First-principles data

At the LAK on r²SCAN geometries level, an O atom (bonded to 3 In and 1 Ga at 1.84 to 2.54 Å) in low-density amorphous InGaZnO₄ (5.24 g/cm³) (defect-free, quenched sample 8) (remark: such values missed their lab check; a learned potential made the glass) shows a ¹⁷O C_Q of -2.43 MHz.
According to LAK on r²SCAN geometries, an O atom (neighbours Ga at 1.79 Å (which has 4 O), Zn at 1.93 Å (4 O), Zn at 1.94 Å (4 O); 3.59 Å from the defect) at an O vacancy (charge +2; the missing O was bonded to 1 In, 1 Ga and 2 Zn; nearest metals Ga at 2.0 Å, Zn at 2.1 Å, Zn at 2.6 Å, In at 2.7 Å and Zn at 3.2 Å) in amorphous multicomponent oxide with In, Ga and Zn cations in a mole ratio of 1:1:4 (remark: such values missed their lab check; a learned potential made the glass; includes a lasting rearrangement of the glass) has a ¹⁷O C_Q of 4.69 MHz and a quadrupolar asymmetry parameter η_Q of 0.59.